Calculated properties

[HSE06 hybrid DFT] amorphous HfAl2O5, interstitial Ag, mean over sites (remark: this method failed its lab check; a learned potential made the glass): transition level above valence band (+3/+2) = 0.49 eV, transition level below conduction band (+3/+2) = 5.24 eV, transition level above valence band (+2/+1) = 0.94 eV, transition level below conduction band (+2/+1) = 4.79 eV, transition level above valence band (+1/0) = 4.79 eV, transition level below conduction band (+1/0) = 0.94 eV
[r²SCAN+rVV10] non-crystalline Si0.61Al0.15Mg0.13Zr0.11O0.806N0.659 (remark: a learned potential made the glass): Cahill-Pohl minimum thermal conductivity at 300 K = 1.3 W/(m K), Cahill-Pohl minimum thermal conductivity at high temperature = 1.7 W/(m K), longitudinal speed of sound = 7.57 km/s, transverse speed of sound = 4.26 km/s